Simulation summary

Q: What does rSCAN give for CuAu$_2$TeS$_3$I (Cm, No. 8) (fixed CuAg$_2$TeS$_3$I cell)?
A: The calculated smallest direct gap is 0.579 eV.

Q: What does DFT-r2SCAN give for Pb$_2$BiTaO$_6$ (Pmna, No. 53)?
A: The V/N is 15 Å3/atom.

Q: What does DFT-PBEsol give for Ba$_2$TiSnO$_6$ (Fm-3m, No. 225) (biaxially strained by +0.8% in the (001) plane)?
A: The density is 6.657 g/cm^3, the mean nearest-neighbor separation is 2.163 angstrom, the minimum distance from Ti to its nearest neighbors is 1.959 angstrom, the d$_{max}$ from Ti to its first coordination shell is 1.987 angstrom and the (001) out-of-plane strain is -0.523 %.

Q: What does DFT-HSE06 give for GeC (R-3m, No. 166) (at a pressure of 6 GPa)?
A: The calculated smallest direct gap is 0.956 eV.

Task: estimate the GLLB-SC result for PbHgZnS$_3$ (P3m1, No. 156).
Answer: directional harmonic mean hole mass ⟨1/m$_h$*⟩⁻¹ 0.539 m0

Q: What does PBE+D3(BJ) give for TiCl4 (P2/c)?
A: The static dielectric constant κ is 7.

Task: estimate the DFT-PBE result for Co (Fm-3m, No. 225).
Answer: magnetization M 1.7 μ_B/atom
In the lab, it shows a saturation moment per atom of 1.7 μB (close-packed cubic).

Q: What does DFT-PBE give for TiMn$_2$Ir$_5$B$_2$ (P4/mbm, No. 127)?
A: The formation energy is -0.4 eV per atom.